Calculated properties

In4PN3 [No. 215] | MACE-MPA-0 (machine-learned potential) | shear modulus (VRH average): 37.30 GPa | E_VRH: 100.3 GPa | elastic stiffness constant C11: 138.0 GPa | elastic stiffness constant C12: 92.73 GPa | elastic stiffness constant C44: 52.13 GPa | isotropic Poisson ratio (VRH): 0.345
Ba2ZrSnO6 [No. 123] | rigid-ion Morse (force field) | shear modulus (VRH average): 97.83 GPa | E_VRH: 245.3 GPa | elastic stiffness constant C11: 293.0 GPa | elastic stiffness constant C12: 112.7 GPa | elastic stiffness constant C13: 89.97 GPa | elastic stiffness constant C33: 324.4 GPa
NiCoAl [No. 216] | MACE-MPA-0 (machine-learned potential) | shear modulus (VRH average): 18.37 GPa | E_VRH: 52.59 GPa | elastic stiffness constant C11: 153.7 GPa | elastic stiffness constant C12: 112.8 GPa | elastic stiffness constant C13: 117.3 GPa | elastic stiffness constant C33: 148.8 GPa
PdIr3GeSi [No. 51] | MACE-MPA-0 (machine-learned potential) | shear modulus (VRH average): 66.61 GPa | E_VRH: 183.0 GPa | isotropic Poisson ratio (VRH): 0.374 | speed of sound (longitudinal, polycrystalline): 4.698 km s⁻¹ | transverse wave speed c_T in a polycrystalline solid: 2.111 km s⁻¹ | Debye temperature derived from elastic moduli: 290.6 K
Mg3Al2O6 [R3m] | SevenNet-l3i5 (machine-learned potential) | shear modulus (VRH average): 53.59 GPa | E_VRH: 144.2 GPa | elastic stiffness constant C11: 230.1 GPa | elastic stiffness constant C12: 146.9 GPa | elastic stiffness constant C13: 91.97 GPa | elastic stiffness constant C33: 276.3 GPa
zinc-blende Si0.5Ge0.5 | DFT (PBE) | shear modulus (VRH average): 55.30 GPa | E_VRH: 133.0 GPa | elastic stiffness constant C11: 130.3 GPa | elastic stiffness constant C12: 46.77 GPa | elastic stiffness constant C44: 66.71 GPa
Mg2Sn2GeO8 [No. 12] | MACE-MPA-0 (machine-learned potential) | shear modulus (VRH average): 49.10 GPa | E_VRH: 130.3 GPa | isotropic Poisson ratio (VRH): 0.327 | speed of sound (longitudinal, polycrystalline): 6.298 km s⁻¹ | transverse wave speed c_T in a polycrystalline solid: 3.192 km s⁻¹ | Debye temperature derived from elastic moduli: 454.2 K
Co3Ag [No. 187] | PET-OMat-S (machine-learned potential) | shear modulus (VRH average): 55.82 GPa | E_VRH: 149.1 GPa | elastic stiffness constant C11: 252.6 GPa | elastic stiffness constant C12: 133.8 GPa | elastic stiffness constant C13: 87.01 GPa | elastic stiffness constant C33: 244.2 GPa
CdBrI [No. 115] | PBE+D3(BJ) | shear modulus (VRH average): 5.39 GPa | E_VRH: 14.31 GPa | elastic stiffness constant C11: 32.06 GPa | elastic stiffness constant C12: 4.48 GPa | elastic stiffness constant C13: 10.76 GPa
YSc2P3 [P4/mmm] | PET-MAD-S 1.6 (machine-learned potential) | shear modulus (VRH average): 68.78 GPa | E_VRH: 164.9 GPa | elastic stiffness constant C11: 176.4 GPa | elastic stiffness constant C12: 67.90 GPa | elastic stiffness constant C13: 28.40 GPa | elastic stiffness constant C33: 218.6 GPa
PbCdSn2S4 [No. 12] | MACE-MPA-0 (machine-learned potential) | shear modulus (VRH average): 17.23 GPa | E_VRH: 42.77 GPa | isotropic Poisson ratio (VRH): 0.241 | speed of sound (longitudinal, polycrystalline): 3.000 km s⁻¹ | transverse wave speed c_T in a polycrystalline solid: 1.752 km s⁻¹ | Debye temperature derived from elastic moduli: 197.0 K
RuCoNi2Si8 [No. 99] | PET-OMat-S (machine-learned potential) | shear modulus (VRH average): 45.36 GPa | E_VRH: 123.7 GPa | elastic stiffness constant C11: 203.3 GPa | elastic stiffness constant C12: 105.5 GPa | elastic stiffness constant C13: 137.4 GPa | elastic stiffness constant C33: 196.8 GPa